Simulation summary

* Sr2Cu6Sb5 [I4/mmm]: DFT (r2SCAN) colour CIELAB (L*) 76, colour CIELAB (a*) 1, colour CIELAB (b*) 0.00, colour CIELAB (C*) 1
* Ag4CuMg5 [P4/mmm]: DFT (r2SCAN) colour CIELAB (L*) 90, colour CIELAB (a*) -5, colour CIELAB (b*) -4, colour CIELAB (C*) 6
* AuSr2Ba2 [P4/mmm]: DFT (r2SCAN) colour CIELAB (L*) 81, colour CIELAB (a*) 5, colour CIELAB (b*) 8, colour CIELAB (C*) 9
* Cu2RhNi [C2/m]: DFT (r2SCAN) colour CIELAB (L*) 84, colour CIELAB (a*) 0.00, colour CIELAB (b*) 3, colour CIELAB (C*) 3
* Zr5HfN4 [C2/m]: DFT (r2SCAN) colour CIELAB (L*) 79, colour CIELAB (a*) -2, colour CIELAB (b*) 7, colour CIELAB (C*) 7
* Ca2Zn3Ge [Fmmm]: DFT (r2SCAN) colour CIELAB (L*) 82, colour CIELAB (a*) -2, colour CIELAB (b*) 10, colour CIELAB (C*) 11
* ZnNiCa [Pnma]: DFT (r2SCAN) colour CIELAB (L*) 84, colour CIELAB (a*) 1, colour CIELAB (b*) 5, colour CIELAB (C*) 5
* Mo2Ta5 [C2/m]: DFT (r2SCAN) colour CIELAB (L*) 78, colour CIELAB (a*) 1, colour CIELAB (b*) 2, colour CIELAB (C*) 2
* Ga3Zn2Mg3 [Cmcm]: DFT (r2SCAN) colour CIELAB (L*) 87, colour CIELAB (a*) -1, colour CIELAB (b*) -3, colour CIELAB (C*) 3
* PtIrSr [Imma]: DFT (r2SCAN) colour CIELAB (L*) 84, colour CIELAB (a*) 3, colour CIELAB (b*) 4, colour CIELAB (C*) 5
* Sn4Pd3Sr2 [Fmmm]: DFT (r2SCAN) colour CIELAB (L*) 81, colour CIELAB (a*) 0.00, colour CIELAB (b*) 4, colour CIELAB (C*) 4
* AlZn [Cm]: DFT (r2SCAN) colour CIELAB (L*) 91, colour CIELAB (a*) -2, colour CIELAB (b*) -5, colour CIELAB (C*) 6
* RuV2 [I4/mmm]: DFT (r2SCAN) colour CIELAB (L*) 82, colour CIELAB (a*) -1, colour CIELAB (b*) -1, colour CIELAB (C*) 1
* Al2GaPd2 [P-3m1]: DFT (r2SCAN) colour CIELAB (L*) 78, colour CIELAB (a*) 2, colour CIELAB (b*) 10, colour CIELAB (C*) 10
* ThCr2Si2-type Ir2YbSi2: DFT (r2SCAN) colour CIELAB (L*) 74, colour CIELAB (a*) 1, colour CIELAB (b*) 7, colour CIELAB (C*) 7
* ScCo4Si2 [P42/mnm]: DFT (r2SCAN) colour CIELAB (L*) 83, colour CIELAB (a*) -3, colour CIELAB (b*) 6, colour CIELAB (C*) 7
* Bi2NiMg4 [I4/mcm]: DFT (r2SCAN) colour CIELAB (L*) 83, colour CIELAB (a*) 2, colour CIELAB (b*) 4, colour CIELAB (C*) 4
* Ba2CuAg [Pmc21]: DFT (r2SCAN) colour CIELAB (L*) 80, colour CIELAB (a*) 0.00, colour CIELAB (b*) 11, colour CIELAB (C*) 11
* Ga2Pd4Ca [P4_2/mnm]: DFT (r2SCAN) colour CIELAB (L*) 81, colour CIELAB (a*) 1, colour CIELAB (b*) 2, colour CIELAB (C*) 3
* Mg2Sc6C [Fm-3m]: DFT (r2SCAN) colour CIELAB (L*) 73, colour CIELAB (a*) 6, colour CIELAB (b*) 4, colour CIELAB (C*) 7
* ScCu9In2 [R-3m]: DFT (r2SCAN) colour CIELAB (L*) 85, colour CIELAB (a*) 2, colour CIELAB (b*) 2, colour CIELAB (C*) 3
* MgSr [Pm-3m]: DFT (r2SCAN) colour CIELAB (L*) 82, colour CIELAB (a*) -6, colour CIELAB (b*) 2, colour CIELAB (C*) 7
* Au12Cu5Ca2 [R-3m]: DFT (r2SCAN) colour CIELAB (L*) 82, colour CIELAB (a*) 5, colour CIELAB (b*) 10, colour CIELAB (C*) 12
* PtCo2Sb6 [P-31m]: DFT (r2SCAN) colour CIELAB (L*) 82, colour CIELAB (a*) -1, colour CIELAB (b*) -2, colour CIELAB (C*) 3